{"compound": "gaseous Co(CO)(NO)(py)", "system": "name: carbonyl(nitrosyl)(pyridine)cobalt", "method": "ωB97M-V without VV10//ωB97X-D3(BJ)", "remark": "not checked against measurements; spin-contaminated", "rotationally averaged electronic polarisability in the static limit [Å³]": 18.8}